{"formula": "V2CO", "sg": "No. 166", "xc": "r2SCAN meta-GGA", "N(EF) [states/eV per atom]": 0.479, "average Fermi velocity [10⁵ m/s]": 4.371}
{"formula": "barium mercury iron sulfide (Ba2HgFeS4)", "sg": "No. 123", "case": "(110) plane strained biaxially by +1%", "xc": "r2SCAN meta-GGA", "N(EF) [states/eV per atom]": 0.244, "spin polarization ratio near the Fermi energy [%]": -76.44, "maximum site-projected spin moment [Bohr magnetons]": 2.937}
{"formula": "Si4Ge3C", "sg": "P-43m", "case": "-3% biaxial strain in the (001) plane", "xc": "GFN1-xTB (tight binding)", "N(EF) [states/eV per atom]": 0.171, "energy relative to the unstrained structure [meV/atom]": 16.16, "⟨σ∥⟩ (tension positive) [GPa]": -4.429}
{"formula": "intermetallic Cu5NiSn2", "sg": "No. 38", "case": "external pressure of 7.5 GPa", "xc": "RPBE", "N(EF) [states/eV per atom]": 0.371}
{"formula": "intermetallic ScCd3Ag4", "sg": "No. 229", "xc": "DFT (PBE)", "N(EF) [states/eV per atom]": 0.508}
{"formula": "NiPtGeSi", "sg": "No. 31", "xc": "r2SCAN meta-GGA", "N(EF) [states/eV per atom]": 0.285}
{"formula": "lithium tantalum osmium oxide (Li2TaOsO6)", "sg": "No. 146", "xc": "DFT-LDA", "N(EF) [states/eV per atom]": 0.572, "spin polarization ratio near the Fermi energy [%]": 32.18, "maximum site-projected spin moment [Bohr magnetons]": 0.587}
{"formula": "NiMnPtPdCo2Fe2", "sg": "No. 160", "xc": "WC", "N(EF) [states/eV per atom]": 1.225, "spin polarization ratio near the Fermi energy [%]": -65.81, "maximum site-projected spin moment [Bohr magnetons]": 3.270}
{"formula": "VMn2Sn", "sg": "Ama2", "xc": "DFT (PBE)", "remark": "doubtful", "N(EF) [states/eV per atom]": 0.755, "spin polarization ratio near the Fermi energy [%]": 0.42, "maximum site-projected spin moment [Bohr magnetons]": 2.156}
{"formula": "fcc germanium", "xc": "DFT (PBE)", "N(EF) [states/eV per atom]": 0.474, "average Fermi velocity [10⁵ m/s]": 15.40, "elastic stiffness c11 [GPa]": 58.57, "elastic stiffness c12 [GPa]": 62.94, "elastic stiffness c44 [GPa]": 15.74}
{"formula": "Si7C", "sg": "No. 156", "case": "uniaxially strained by -0.8% along [11-20]", "xc": "rev-vdW-DF2", "N(EF) [states/eV per atom]": 0.068}
{"formula": "tantalum platinum sulfide (TaPtS4)", "sg": "No. 10", "xc": "PBE+D3(BJ)", "N(EF) [states/eV per atom]": 0.651}
{"formula": "CrZr2CN2", "sg": "P3m1", "case": "at 6 GPa", "xc": "DFT (PBE)", "N(EF) [states/eV per atom]": 0.119, "spin polarization ratio near the Fermi energy [%]": -99.74, "maximum site-projected spin moment [Bohr magnetons]": 2.115}
{"formula": "niobium molybdenum selenide (NbMoSe4)", "sg": "No. 187", "case": "external pressure of 6 GPa", "xc": "DFT-LDA", "N(EF) [states/eV per atom]": 0.449}
{"formula": "strontium niobium lead oxide (Sr2NbPbO6)", "sg": "No. 123", "xc": "DFT (PBE)", "N(EF) [states/eV per atom]": 0.087}
{"formula": "AlGaNP", "sg": "No. 25", "case": "uniaxially strained by -1% along [100]", "xc": "TPSS", "N(EF) [states/eV per atom]": 0.048}